DFT results

formula	space group	case	theory	calculated E_gap [eV]
Pb2Ti3O8	C2/m, no. 12	start: r²SCAN	GW (G0W0@r2SCAN)	3.20
La31Bi	Pm-3m, no. 221	-	DFT (r2SCAN)	0.00
BeFe8Ga7Te8O48	P1	-	hybrid DFT (HSE06)	2.06
Cd2Si2SbP3	C2, no. 5	-	hybrid DFT (HSE06)	1.46
SrMg2As2	P-3m1, no. 164	-	an optimally tuned hybrid with spin-orbit coupling	2.18
KFeMo2O8	C2/c, no. 15	-	r2SCAN+U	2.92
cobalt monotelluride	P63/mmc, no. 194	-	r2SCAN+rVV10	0.00
SrVO3Cl	Pnma	-	hybrid DFT (HSE06)	3.62